Calculated properties

With DFT-r2SCAN, we obtain for CrInO4 [P-3m1] a formation energy per atom of -1.64 eV/atom.
Calculations on Ga₂Cu₄HfSc [P4/mmm] with DFT (LDA) (remark: doubtful: it relaxed to a cell whose proportions differ from the given one's by over 8%) yield a formation energy per atom of -0.16 eV/atom.
Calculations on TiCu₂K₂Se₄ [C222] with DFT-HSE06 yield a formation energy per atom of -1.12 eV/atom.
With SCAN+rVV10, we obtain for RhRb₂CsO₄ [I4̄m2] (remark: doubtful: it includes the strain energy of another functional's geometry) a formation energy per atom of -1.30 eV/atom.
With AM05, we obtain for V₂NbSi [Ama2] (remark: doubtful: it includes the strain energy of another functional's geometry) a formation energy per atom of -0.45 eV/atom.
Calculations on Pt₄CoFe₃ [C2/m] with r2SCAN-L (remark: doubtful: it includes the strain energy of another functional's geometry) yield a formation energy per atom of -0.18 eV/atom.
Calculations on YCaB₂Se₆ [R3̄] with rSCAN (remark: doubtful: it includes the strain energy of another functional's geometry) yield a formation energy per atom of -0.93 eV/atom.
With HSE06+D3(BJ), we obtain for CH8N4O4S [P-1] (remark: doubtful: it includes the strain energy of another functional's geometry) a formation energy per atom of -0.69 eV/atom.